DFT results

Crystal; Space group; Case; Method; Result
AsF4; P1; at 3 GPa; rVV10; "a 4.630 Å; cell parameter along the b axis 4.554 Å; cell length c 6.500 Å; crystallographic density D_x 4.028 g/cc; average distance from each atom to its closest neighbor 1.769 Å; shortest bond length from As to its first coordination sphere 1.732 Å"
Ge2Si3C3; Pm; -; DFT-r2SCAN; "a 4.788 Å; cell parameter along the b axis 3.137 Å; cell length c 6.931 Å; crystallographic density D_x 4.235 g/cc; average distance from each atom to its closest neighbor 1.866 Å; lattice angle β of the conventional cell 90.59 deg"